r2SCAN+rVV10 gives a surface Ga atom (bonded to 3 O, and to Cl of the adsorbate; 1.9 Å below the adsorbate-free surface's top heavy atom) beside reacted BCl3 (split into BCl2 (on O and Zn) and Cl (on Ga)) on bare a-InGaZnO₄ surface (coverage 0.86 per nm²) (remark: one small patch, and a learned potential made the glass; other products may be lower) a shortest bond length Ga-O of 1.81 Å, a longest bond length Ga-O of 1.88 Å and a bond length Ga-Cl (to the adsorbate) of 2.13 Å.